{"compound": "gas-phase ion-pair formation e⁻ + C5Me5 → C9H12⁺ (SMILES CC1=C(C)C(C)=C(C)[C]1) + CH3⁻ + e⁻", "system": "parent molecule: pentamethylcyclopentadienyl radical", "method": "r2SCAN-D4//ωB97X-D3(BJ)", "remark": "not checked against measurements; a ground state's spin is unsure", "minimum energy thermochemically required for the reaction at 0 K [eV]": 11.26}